formula	case	theory	remark	result
amorphous Ga-Zn-O with Ga:Zn = 2:1	O atom (bonded to 3 Ga; to 2 Ga and 1 Zn without the defect; 3.85 Å from the defect) at an O vacancy holding one H (charge -1; as H on metal; the missing O was bonded to 2 Ga and 1 Zn; nearest metals Ga at 1.4 Å, Zn at 1.8 Å, Ga at 2.2 Å, Ga at 3.1 Å and Ga at 3.2 Å)	r2SCAN meta-GGA	such values missed their lab check; a learned potential made the glass; metals trap two of the electrons; the sign means little, as η is near 1	quadrupole coupling C_Q of ¹⁷O 3.96 MHz; field-gradient asymmetry η 0.99
amorphous In-Zn-O with In:Zn = 1:2	O atom (bonded to 2 In and 2 Zn; 2.87 Å from the defect) at an O vacancy with two H 4.1 and 4.2 Å away (charge 0; as two H on metals; the missing O was bonded to 4 In; the metals nearest to the vacant site are In at 2.3 Å, In at 2.6 Å, In at 2.6 Å, In at 2.8 Å and Zn at 3.0 Å)	r2SCAN meta-GGA	such values missed their lab check; a learned potential made the glass; the sign means little, as η is near 1	quadrupole coupling C_Q of ¹⁷O -2.61 MHz; field-gradient asymmetry η 0.98
amorphous In-Ga oxide (In:Ga = 2:1)	O atom (bonded to 3 In; 2.69 Å from the defect) at an O vacancy holding one H (charge -1; as H on metal; the missing O was bonded to 2 In and 2 Ga; nearest metals In at 1.9 Å, Ga at 2.1 Å, In at 2.2 Å, Ga at 2.3 Å and Ga at 3.4 Å)	LAK on r2SCAN geometries	such values missed their lab check; a learned potential made the glass; it may ionize in a larger cell; metals trap two of the electrons, and in HSE06 such forms are almost never as stable as charge +1; includes a lasting rearrangement of the glass	quadrupole coupling C_Q of ¹⁷O 5.00 MHz
amorphous Ga-Zn oxide (Ga:Zn = 1:2)	O atom (bonded to 1 Ga and 3 Zn; 2.60 Å from the defect) at interstitial H (charge -1; as H on metal; nearest metals Zn at 1.6 Å, Zn at 1.7 Å, Zn at 2.0 Å, Zn at 2.7 Å and Zn at 3.4 Å)	r2SCAN meta-GGA	such values missed their lab check; a learned potential made the glass; usually not the lowest form at this charge	quadrupole coupling C_Q of ¹⁷O -3.89 MHz; field-gradient asymmetry η 0.24
amorphous In-Ga-Zn oxide (In:Ga:Zn = 10:1:1)	O atom (bonded to 4 In; to 3 In without the defect; 3.15 Å from the defect) at interstitial H (charge -1; as a hydroxyl; nearest metals Ga at 2.4 Å, In at 2.6 Å, In at 2.7 Å, In at 2.7 Å and In at 3.2 Å)	HSE06 on r2SCAN geometries	such values missed their lab check; a learned potential made the glass; metals trap two of the electrons, and in HSE06 such forms are almost never as stable as charge +1; includes a lasting rearrangement of the glass	quadrupole coupling C_Q of ¹⁷O 1.90 MHz
amorphous In-Ga-O with In:Ga = 3:1	O atom (bonded to 3 In and 1 Ga; 2.90 Å from the defect) at interstitial H (charge -1; as H on metal; nearest metals In at 1.8 Å, In at 2.0 Å, Ga at 2.9 Å, In at 3.1 Å and In at 3.3 Å)	HSE06 on r2SCAN geometries	such values missed their lab check; a learned potential made the glass; usually not the lowest form at this charge	quadrupole coupling C_Q of ¹⁷O 2.23 MHz
amorphous InGaZnO4	O atom (bonded to 2 In, 1 Ga and 1 Zn; 2.68 Å from the defect) at an O vacancy holding two H (charge 0; as one H on metal and a hydroxyl; the missing O was bonded to 3 In; nearest metals In at 2.0 Å, In at 2.2 Å, In at 2.3 Å, Zn at 3.0 Å and In at 3.2 Å)	HSE06 on r2SCAN geometries	such values missed their lab check; a learned potential made the glass; includes a lasting rearrangement of the glass	quadrupole coupling C_Q of ¹⁷O 1.90 MHz
amorphous In-Ga-O with In:Ga = 1:5	O atom (bonded to 3 Ga; 3.61 Å from the defect) at interstitial H (charge +1; as a hydroxyl; nearest metals Ga at 2.4 Å, Ga at 2.6 Å, Ga at 2.9 Å, Ga at 2.9 Å and In at 3.1 Å)	r2SCAN meta-GGA	such values missed their lab check; a learned potential made the glass; includes a lasting rearrangement of the glass	quadrupole coupling C_Q of ¹⁷O 3.88 MHz; field-gradient asymmetry η 0.69
a-In–Ga–Zn–O with cation ratio In:Ga:Zn = 2:1:1	O atom (bonded to 1 Ga and 3 Zn; 2.64 Å from the defect) at an O vacancy with one H 2.1 Å away (charge -1; as H on metal; the missing O was bonded to 2 Ga and 1 Zn; the metals nearest to the vacant site are Ga at 1.6 Å, Zn at 1.9 Å, Ga at 1.9 Å, Ga at 2.7 Å and Zn at 3.4 Å)	HSE06 on r2SCAN geometries	such values missed their lab check; a learned potential made the glass; it may ionize in a larger cell; metals trap two of the electrons, and in HSE06 such forms are almost never as stable as charge +1	quadrupole coupling C_Q of ¹⁷O -2.65 MHz
a-In–Ga–Zn–O with cation ratio In:Ga:Zn = 1:4:1	O atom (of a hydroxyl; neighbours Ga at 1.87 Å (which has 4 O), In at 2.24 Å (6 O), Zn at 2.49 Å (4 O); H at 0.973 Å; 0.97 Å from the defect) at interstitial H (charge +1; as a hydroxyl; nearest metals Ga at 2.3 Å, Ga at 2.6 Å, In at 2.7 Å, Zn at 3.0 Å and Ga at 3.2 Å)	LAK on r2SCAN geometries	such values missed their lab check; a learned potential made the glass; the sign means little, as η is near 1	quadrupole coupling C_Q of ¹⁷O -5.39 MHz; field-gradient asymmetry η 0.85
amorphous In-Ga-O with In:Ga = 1:2	O atom (bonded to 1 In and 2 Ga; 3.84 Å from the defect) (the higher in coupling of 2 such) at an O vacancy (charge +2; the missing O was bonded to 1 In and 2 Ga; nearest metals Ga at 2.0 Å, Ga at 2.1 Å, In at 2.2 Å, Ga at 3.3 Å and Ga at 3.5 Å)	HSE06 on r2SCAN geometries	such values missed their lab check; a learned potential made the glass	quadrupole coupling C_Q of ¹⁷O 4.31 MHz
a-In–Ga–Zn–O with cation ratio In:Ga:Zn = 5:1:6	O atom (bonded to 3 In and 1 Zn; 3.68 Å from the defect) at an O vacancy (charge 0; the missing O was bonded to 3 In; nearest metals In at 1.5 Å, In at 2.2 Å, In at 2.6 Å, In at 3.5 Å and Zn at 3.5 Å)	HSE06 on r2SCAN geometries	such values missed their lab check; a learned potential made the glass; includes a lasting rearrangement of the glass	quadrupole coupling C_Q of ¹⁷O 3.56 MHz
a-In–Ga–Zn–O with cation ratio In:Ga:Zn = 2:3:1	O atom (bonded to 1 In, 1 Ga and 1 Zn; 3.54 Å from the defect) at interstitial H (charge +1; as a hydroxyl; nearest metals Ga at 2.5 Å, Zn at 2.6 Å, Zn at 2.8 Å, In at 2.9 Å and In at 2.9 Å)	r2SCAN meta-GGA	such values missed their lab check; a learned potential made the glass	quadrupole coupling C_Q of ¹⁷O 5.33 MHz; field-gradient asymmetry η 0.66
amorphous In-Zn-O with In:Zn = 2:1	O atom (bonded to 2 In and 1 Zn at 2.02 to 2.34 Å), quenched sample no. 6, free of defects	r2SCAN meta-GGA	such values missed their lab check; a learned potential made the glass	quadrupole coupling C_Q of ¹⁷O -5.18 MHz; field-gradient asymmetry η 0.51
amorphous In-Ga-Zn oxide (In:Ga:Zn = 3:2:1)	O atom (bonded to 1 In, 1 Ga and 1 Zn; 3.41 Å from the defect) at interstitial H (charge -1; as a hydroxyl; nearest metals Ga at 2.3 Å, Zn at 2.6 Å, In at 2.7 Å, Ga at 2.7 Å and Ga at 3.0 Å)	HSE06 on r2SCAN geometries	such values missed their lab check; a learned potential made the glass; it may ionize in a larger cell; metals trap two of the electrons, and in HSE06 such forms are almost never as stable as charge +1	quadrupole coupling C_Q of ¹⁷O 4.29 MHz
amorphous Ga-Zn-O with Ga:Zn = 1:1	O atom (bonded to 2 Ga and 1 Zn; 2.22 Å from the defect) at an O vacancy (charge +2; the missing O was bonded to 2 Ga and 2 Zn; nearest metals Ga at 1.8 Å, Ga at 2.0 Å, Zn at 2.1 Å, Zn at 2.6 Å and Zn at 3.4 Å)	r2SCAN meta-GGA	such values missed their lab check; a learned potential made the glass; the sign means little, as η is near 1	quadrupole coupling C_Q of ¹⁷O 5.30 MHz; field-gradient asymmetry η 0.91
amorphous Ga-Zn oxide (Ga:Zn = 1:5)	O atom (bonded to 1 Ga and 2 Zn; 3.36 Å from the defect) at interstitial H (charge -1; as H on metal; nearest metals Zn at 1.7 Å, Zn at 1.8 Å, Zn at 2.9 Å, Zn at 3.0 Å and Ga at 3.1 Å)	HSE06 on r2SCAN geometries	such values missed their lab check; a learned potential made the glass; usually not the lowest form at this charge	quadrupole coupling C_Q of ¹⁷O 4.35 MHz
amorphous In₂O₃	O atom (bonded to 4 In; 2.73 Å from the defect) at an O vacancy (charge +2; the missing O was bonded to 3 In; nearest metals In at 2.2 Å, In at 2.4 Å, In at 2.6 Å, In at 3.0 Å and In at 3.4 Å)	r2SCAN meta-GGA	such values missed their lab check; a learned potential made the glass	quadrupole coupling C_Q of ¹⁷O 1.67 MHz; field-gradient asymmetry η 0.44
amorphous In-Ga-O with In:Ga = 1:1	O atom (bonded to 2 In and 1 Ga at 1.81 to 2.18 Å), quenched sample no. 7, free of defects	HSE06 on r2SCAN geometries	such values missed their lab check; a learned potential made the glass	quadrupole coupling C_Q of ¹⁷O 6.90 MHz
amorphous Ga-Zn-O with Ga:Zn = 5:1	O atom (bonded to 2 Ga and 1 Zn; 3.27 Å from the defect) at an O vacancy holding two H (charge +2; as one H on metal and a hydroxyl; the missing O was bonded to 3 Ga; nearest metals Ga at 1.8 Å, Ga at 1.8 Å, Ga at 2.5 Å, Ga at 3.3 Å and Ga at 3.4 Å)	r2SCAN meta-GGA	such values missed their lab check; a learned potential made the glass; the sign means little, as η is near 1	quadrupole coupling C_Q of ¹⁷O -3.67 MHz; field-gradient asymmetry η 0.98
amorphous In-Zn-O with In:Zn = 5:1	O atom (bonded to 3 In; 3.46 Å from the defect) at an O vacancy holding one H (charge -1; as H on metal; the missing O was bonded to 3 In; nearest metals In at 1.7 Å, In at 1.9 Å, In at 2.3 Å, Zn at 3.0 Å and In at 3.8 Å)	r2SCAN meta-GGA	such values missed their lab check; a learned potential made the glass; it may ionize in a larger cell; metals trap two of the electrons, and in HSE06 such forms are almost never as stable as charge +1	quadrupole coupling C_Q of ¹⁷O 5.22 MHz; field-gradient asymmetry η 0.28
amorphous Ga₂O₃	O atom (bonded to 3 Ga at 1.86 to 2.00 Å), quenched sample no. 7, free of defects	HSE06 on r2SCAN geometries	such values missed their lab check; a learned potential made the glass	quadrupole coupling C_Q of ¹⁷O 6.46 MHz
a-In–Ga–Zn–O with cation ratio In:Ga:Zn = 3:1:1	O atom (bonded to 2 In, 1 Ga and 1 Zn; 2.94 Å from the defect) at an O vacancy holding one H (charge -1; as H on metal; the missing O was bonded to 2 In and 2 Zn; nearest metals Zn at 1.7 Å, Zn at 1.9 Å, In at 2.4 Å, Zn at 2.5 Å and Ga at 3.2 Å)	HSE06 on r2SCAN geometries	such values missed their lab check; a learned potential made the glass; it may ionize in a larger cell; metals trap two of the electrons, and in HSE06 such forms are almost never as stable as charge +1; includes a lasting rearrangement of the glass	quadrupole coupling C_Q of ¹⁷O 1.71 MHz
a-In–Ga–Zn–O with cation ratio In:Ga:Zn = 1:2:1	O atom (bonded to 2 In and 1 Ga; 3.45 Å from the defect) at an O vacancy with two H 2.2 and 4.7 Å away (charge +2; as one H on metal and a hydroxyl; the missing O was bonded to 2 In, 1 Ga and 1 Zn; the metals nearest to the vacant site are Zn at 2.0 Å, Ga at 2.1 Å, In at 2.5 Å, In at 2.9 Å and Ga at 3.2 Å)	r2SCAN meta-GGA	such values missed their lab check; a learned potential made the glass	quadrupole coupling C_Q of ¹⁷O 4.91 MHz; field-gradient asymmetry η 0.17